Computed values

Si (space group Fd-3m), Zn on Si's site at the Frank partial of interstitial type, Burgers vector 1/3⟨111⟩, line along ⟨110⟩, fault plane (111), core structure: 5/7 ring, with every atom fourfold, one defect per 15.4 Å of line / r2SCAN / nearest-neighbor distance of Zn in bulk, q = -1: 2.34 angstrom / Löwdin charge of Zn in the bulk, charge state -1: 1.25 e / Hirshfeld μ(Zn), bulk site, charge state -1: 0.12 μ_B
Ta (space group Im-3m), Zn_Ta at a ⟨100⟩-type edge dislocation, b = ⟨100⟩, line direction ⟨011⟩, slip plane (011), defect spacing of 9.3 Å along the line / PBEsol / distance between Zn and its closest neighboring atom at the core: 2.63 angstrom / Loewdin partial charge of the zinc atom at the dislocation core: 1.15 e / lowest-energy site to core center distance: 1.3 angstrom / ΔV/V (Voronoi) of its most favorable site in the clean core: -9.6 %
Nb (space group Im-3m), Zn_Nb at the 1/2⟨111⟩ screw dislocation, b = 1/2⟨111⟩, line direction ⟨111⟩, defect spacing of 8.5 Å along the line / PBEsol / distance between Zn and its closest neighboring atom in the bulk: 2.82 angstrom / Löwdin atomic charge on Zn (bulk): 1.06 e
AlAs (space group F-43m), interstitial Zn at the Al core of the 90° Shockley partial, Burgers vector 1/6⟨112⟩, line along ⟨110⟩, glide plane (111), core structure: glide set, with the double-period reconstruction, one defect per 16.1 Å of line / r2SCAN / nearest-neighbor distance of Zn in bulk, q = +2: 2.49 angstrom / Löwdin charge of Zn in the bulk, charge state +2: 1.39 e